## monoclinic RbSc₅Te₄Se₄ (space group Cm, no. 8)
PBEsol results
remark: doubtful: two programs disagree under PBEsol
conduction-band effective mass: 0.65 m0

## CdInGaGeN4 (space group I-4)
rSCAN results
conduction-band effective mass: 0.11 m0

## In4SiCS2 (space group I-42m)
MS1 results
conduction-band effective mass: 0.08 m0

## triclinic Cu₄Si₂TeSe₅ (space group P1, no. 1)
r2SCAN results
conduction-band effective mass: 0.11 m0

## tetragonal Cs₂PtHgBr₆ (space group I4/mmm, no. 139)
PBEsol results
conduction-band effective mass: 0.13 m0

## orthorhombic InGa₃AlP₃As₂ (space group C222, no. 21)
r2SCAN results
conduction-band effective mass: 0.12 m0

## rhombohedral YBr₃ (space group R3̄, no. 148), ultrathin sheet, layer count 4
rVV10 results
conduction-band effective mass: 1.10 m0

## monoclinic Bi₃InSb₂Te₉ (space group Cm, no. 8)
HSE06+D3(BJ) results
conduction-band effective mass: 0.39 m0

## Sc2In2Al3N7 (space group Cm)
BEEF-vdW results
conduction-band effective mass: 0.91 m0

## monoclinic NiBi₂F₈ (space group C2/m, no. 12)
HSE06 results
remark: not the ground state; doubtful
conduction-band effective mass: 8.67 m0

## monoclinic La₂YIn₃SeS₅ (space group Cm, no. 8)
r2SCAN results
conduction-band effective mass: 0.88 m0

## trigonal Cs₂SO₃ (space group P3̄m1, no. 164)
HSE06 results
remark: doubtful
conduction-band effective mass: 1.03 m0